Computed values

With r2SCAN, we obtain for an Y dopant on a Bi site (Y(Bi)) in Bi2O2Te in I4/mmm (1 in 10) a substitution energy of -5.73 eV.

With SG4, we obtain for Lu substituting for La in LaCN2F in Cmcm (1 in 6) a substitution energy of 0.75 eV.

With LDA, we obtain for a Zn dopant on a Ga site (Zn(Ga)) (site 4 of 5) in AlGa5NP5 in Pm (1 in 10) (remark: doubtful: it includes the strain energy of another functional's geometry) a substitution energy of 0.90 eV.

Calculations on a Sn dopant on a Cu site (Sn(Cu)) in stannite ZnCu2GeSe4 in I-42m (1 in 8) with r2SCAN+rVV10 yield a substitution energy of 2.10 eV.

Calculations on a Te dopant on a P site (Te(P)) in In5P2As3 in C2 (1 in 6) with r2SCAN yield a substitution energy of 0.75 eV.

With r2SCAN, we obtain for a Sn dopant on a Mg site (Sn(Mg)) in MgLa2CBi in P4/mmm (1 in 6) (remark: doubtful) a substitution energy of 0.54 eV.

With r2SCAN, we obtain for an Y dopant on a Pt site (Y(Pt)) in Cu3Pt in Pm-3m (1 in 8) a substitution energy of 0.89 eV.

Calculations on a Pb dopant on an In site (Pb(In)) (site 2 of 2) in AlIn3As2Sb2 in Amm2 (1 in 12) with HSE06 (remark: doubtful: it includes the strain energy of another functional's geometry) yield a substitution energy of 1.26 eV.